According to revTPSS, MnC2O6 (P21/c) (spins ferromagnetic) has a magnetic moment of 0.33 μB per atom.
At the DFT-r2SCAN level, NiSn8Zn (#21) shows a formation energy of 0.09 eV per atom.
According to PET-MAD-S 1.6 (machine-learned potential), BaHf2O6Sr (#225) (under biaxial strain of -1% in the (111) plane) has an energy relative to the unstrained cell of 2.808 meV/atom and a mean in-plane stress, positive in tension of -3.193 GPa.
At the WC+SOC level, La2Ag4CaCd (P4/mmm) shows a theoretical band gap of 0.00 eV.